Computed values

GGA-PBE run on lanthanum monoselenide (#225), at the lattice parameters of LaS finished: B_0 = 112 GPa; vs lab value: unstrained LaSe (Fm-3m): bulk modulus 74 GPa